DFT results

Formula  Space group  Case  Method  Result
VZn₂Al  P4/mmm  -3% biaxial strain in the (100) plane, other dimensions held  DFT (PBE)  DOS within ~0.2 eV of EF 0.326 states/eV per atom; ⟨vF⟩ 4.507 10⁵ m/s; total energy per atom referenced to zero strain 26.16 meV/atom; mean in-plane stress σ∥ (positive = tensile) -10.20 GPa
HfGe₃O₈  P4̄2m  -  hybrid DFT (HSE06)  theoretical band gap 3.51 eV